According to PBEsol, the band of the Si-O stretch of OH bonded to Si (mixed with the bend of OH bonded to Si; motion of the slab's own bonds; the higher in wavenumber of 2 such; one mode per cell) at the reacting site after the step O-H* + O-HfCl3* → (O)2HfCl2* + HCl (earlier: HfCl4 binds at O-H and loses Cl as HCl) on amorphous SiO2 surface carrying 4.1 × 10¹⁴ OH/cm² (cell covering 1.5 square nanometres) (remark: one small patch, and a learned potential made the glass; the product may have lower forms) has a mean bond length ⟨r⟩ of the stretching bonds of 1.608 Å.